Within HSE06 hybrid DFT, TaNb$_{2}$Au$_{6}$ (R-3m, rhombohedral) (at 2 GPa) is found to have a mean atomic volume of 16.9 Å³ per atom.
Fr$_{2}$MnI$_{2}$Cl$_{4}$ (I4/mmm, tetragonal) was studied in TASK, where its calculated band gap equals 0.00 eV.
BaInAlTe$_{4}$ (P4/nbm, tetragonal) was studied in r2SCAN meta-GGA, where its harmonic average of the effective mass of holes over crystal directions equals 0.758 m_0.
Within WC, WCoGe (P6$_{3}$mc, hexagonal) is found to have a density of states N(E) averaged over approximately E$_{F}$ ± 0.2 eV of 0.929 states/eV per atom.
Sc$_{2}$SnSe$_{3}$S (Cm, monoclinic) was studied in GGA-PBEsol, where its mean atomic volume equals 25.1 Å³ per atom.
InB5P3Sb3 (P3m1) was studied in r2SCAN meta-GGA, where its density of states N(E) averaged over approximately E$_{F}$ ± 0.4 eV equals 0.137 states/eV per atom.
AuAgSb$_{4}$ (P2/m, monoclinic) was studied in PET-OMAD-S (machine-learned potential), where its minimum optical phonon frequency ω$_{min}$ at the Γ point (imaginary modes negative) equals 56.12 cm^-1.
Within DFT-LDA, TaZrWMo (F-43m) is found to have a density of states N(E) averaged over approximately E$_{F}$ ± 0.2 eV of 1.081 states/eV per atom and an average electron speed at the Fermi level of 5.685 10⁵ m/s.